Calculated properties

PBEsol run on RbW2O6 (Fm-3m), +3% biaxial strain in the (001) plane finished: mean atomic volume = 13.7 Å³/atom